defect stannite ZnIn2Se4, (101)-oriented surface, t_film = 10.5 Å
functional: HSE06@PBE
ionization potential: 6.39 eV